First-principles data

W adatom on porous free-standing graphene lacking one six-atom ring, the 6 dangling-bond edge atoms each capped by one F, where it lands
functional: r2SCAN+rVV10
remark: this method missed its lab check
d$_⊥$ from the sheet mid-plane: 0.98 Å

clean RuAl(110), Cl atom (bonded to Al and 2 Ru of the surface; one of 2 alike) of reacted NbCl5 (split into Cl3Nb (on Al and Ru) and 2 × Cl (on Al and Ru)), coverage 1.00 per nm²
functional: PBEsol ΔSCF on r2SCAN+rVV10 geometries
remark: not checked against measurements; other products may be lower
shift in chlorine 2p3/2 binding energy, referred to the vacuum level by adding the adsorbate-free surface's work function, from the average for nonequivalent Nb-bonded Cl atoms in NbCl$_5$ vapor: -2.11 eV

gaseous NbCl5(CO)⁺, doublet, cation of: carbonylpentachloroniobium
functional: ωB97X-D3(BJ)
ZPVE: 0.400 eV
minimum harmonic frequency ω$_{min}$: 66 cm^-1
highest harmonic vibrational frequency: 2339 cm^-1

diamond cubic elemental silicon, substitutional Mn, charge +1, spin 1, about Td symmetry
functional: DD-PBE0 on HSE06 geometries
remark: may be spin-contaminated
total manganese spin population: 3.62 electrons
total silicon spin population: -1.62 electrons

HBr on clean anatase TiO$_2$(101), coverage 0.86 per nm², reacted: split into Br (on Ti) and H (on O), 1 Br-H bond opened
functional: r2SCAN+rVV10
remark: not checked against measurements; other products may be lower
reactive chemisorption energy, gas-phase reference (negative = exothermic): -1.14 eV

layered hexagonal (held flat) GaN with Zn on 8.33% of the cation sites and Ta on 4.17% of the cation sites, stress-free, one quasi-random Ga42Zn4Ta2N48 cell
functional: DFT (LDA)
remark: not checked against measurements
ΔE vs. wurtzite (B4): 409.8 meV per formula unit

monoclinic (P21/c) ZrO2 with Al on 6.25% of the cation sites and Ta on 6.25% of the cation sites, stress-free, one quasi-random Zr28Al2Ta2O64 cell
functional: DFT-r2SCAN
one third of the trace of the static dielectric tensor at fixed strain: 20.3
smallest principal static relative permittivity, strain-clamped: 16.8
intermediate principal value of the clamped static dielectric tensor: 21.1
ε$_{max}$^S (static, largest principal value): 22.9

a 3-atom Cu cluster on β-Si3N4(10-10) with 4.5 NH2 and 4.5 NH per nm², lowest form found, unreacted with the surface
functional: r2SCAN+rVV10
remark: this method missed its lab check
per-atom energy with the bulk metal as zero: 1.83 eV
average energy per atom needed to remove all atoms of the cluster from the surface to vacuum as free atoms: 2.31 eV